HSE06 on r²SCAN geometries predicts that an O atom (bonded to 1 In, 1 Ga and 2 Zn; to 1 In, 1 Ga and 1 Zn without the defect; 3.18 Å from the defect) at an O vacancy (charge 0; the missing O was bonded to 2 Ga and 1 Zn; nearest metals Zn at 1.4 Å, Ga at 1.6 Å, Ga at 2.6 Å, Ga at 3.2 Å and Zn at 3.5 Å) in InGaZnO4 (amorphous, quench rate = 3 K/ps) (remark: such values missed their lab check; a learned potential made the glass; the sign means little, as η is near 1) has a quadrupole coupling C_Q of ¹⁷O of -2.87 MHz.